* SiO adsorbate on Mo(110): detailed balance with unit sticking on RPBE//rev-vdW-DF2 (remark: the same calculation in rev-vdW-DF2 missed its lab check on binding energies) log10 of the rate constant for desorption in s⁻¹ at 200 °C -11.7, log10 of the rate constant for desorption in s⁻¹ at 300 °C -6.8, log10 of the rate constant for desorption in s⁻¹ at 400 °C -3.4
* CH3CCH adsorbed on Ru(0001): detailed balance with unit sticking on optB88-vdW//rev-vdW-DF2 (remark: the same calculation in rev-vdW-DF2 missed its lab check on binding energies) log10 of the rate constant for desorption in s⁻¹ at 200 °C -13.5, log10 of the rate constant for desorption in s⁻¹ at 300 °C -8.2, log10 of the rate constant for desorption in s⁻¹ at 400 °C -4.5
* Rh(111) with adsorbed AlH3(N(CH3)3): detailed balance with unit sticking on optB88-vdW//rev-vdW-DF2 (remark: the same calculation in rev-vdW-DF2 missed its lab check on binding energies) log10 of the rate constant for desorption in s⁻¹ at 200 °C -23.1, log10 of the rate constant for desorption in s⁻¹ at 300 °C -16.1, log10 of the rate constant for desorption in s⁻¹ at 400 °C -11.3
* Mo(N(CH3)2)4 adsorbed on Si-terminated hexagonal MoSi2(10-11): detailed balance with unit sticking on optB88-vdW//rev-vdW-DF2 (remark: the same calculation in rev-vdW-DF2 missed its lab check on binding energies) log10 of the rate constant for desorption in s⁻¹ at 200 °C -1.6, log10 of the rate constant for desorption in s⁻¹ at 300 °C 2.7, log10 of the rate constant for desorption in s⁻¹ at 400 °C 5.7
* CH3C(CH2)CH3* on Al-terminated RuAl(100): detailed balance with unit sticking on rev-vdW-DF2 (remark: this method missed its lab check on binding energies) log10 of the rate constant for desorption in s⁻¹ at 200 °C 8.7, log10 of the rate constant for desorption in s⁻¹ at 300 °C 10.2, log10 of the rate constant for desorption in s⁻¹ at 400 °C 11.2
* SiCl2 adsorbed on Si/Ti-terminated C54-TiSi2(131) (axes a < b < c): detailed balance with unit sticking on optB88-vdW//rev-vdW-DF2 (remark: the same calculation in rev-vdW-DF2 missed its lab check on binding energies; some starts fell apart, so it may be short-lived) log10 of the rate constant for desorption in s⁻¹ at 200 °C -17.4, log10 of the rate constant for desorption in s⁻¹ at 300 °C -11.4, log10 of the rate constant for desorption in s⁻¹ at 400 °C -7.2